HSE06 run on CsRbPtH4 (I-4m2) finished: calculated energy band gap = 3.5 eV
PBEsol+D3(BJ) run on LaH₂Br (#166) finished: m_e* = 2.49 m₀
RPA@r²SCAN run on MoNbV₂C₃ (#160) finished: formation energy = -0.4 eV/atom
r2SCAN run on KCoC₄O₄ (#82) finished: calculated direct band gap = 4.250 eV
r2SCAN run on Pt2Mo-type VNi₂ finished: DOS near E_F (about ±0.2 eV) = 0.819 states/eV per atom, avg. Fermi velocity v_F = 3.619 10⁵ m/s
MS2 run on Ba₂CuO₃ (#71) finished: DOS near E_F (about ±0.2 eV) = 0.114 states/eV per atom
HSE12 run on TiTaIrNi₅ (#25), -1% biaxial strain in the (010) plane finished: calculated energy band gap = 0.0 eV
rev-vdW-DF2 run on TiVSnS₆ (#146) finished: DOS near E_F (about ±0.2 eV) = 0.292 states/eV per atom
BEEF-vdW run on Pb2MgCdSn2Se6 (C2), -0.5% biaxial strain in the (010) plane finished: calculated direct band gap = 0.494 eV
HSE06 run on Ir2CoPdSi2 (P3m1), -2% biaxial strain in the (0001) plane (remark: doubtful) finished: cell volume per atom = 13 A^3/atom
HSE06 run on Ba₃CrN₃ (#63) finished: DOS near E_F (about ±0.4 eV) = 0.315 states/eV per atom
HSE06 run on NiCo₂TiO₆ (#146) finished: calculated energy band gap = 3.0 eV
PBEsol+DMFT run on Mn2CrSe6 (C2/m) finished: largest local d moment surviving at long times in the paramagnet = 3.009 μB, largest instantaneous d-shell moment m_inst = 3.270 μB
HSE06 run on Ti₃Nb₃Ir₂ (#25) (remark: without LO-TO splitting) finished: ω_max(Γ) = 341 cm⁻¹
r2SCAN run on YTaO₄ (#36), on the lattice of BiTaO4 (remark: doubtful) finished: hole effective mass (harmonic mean over directions) = 3.146 m₀
r²SCAN+D3(BJ) run on ordered In₀.₂₅Ga₀.₇₅BSe₂ (#156) finished: calculated direct band gap = 0.476 eV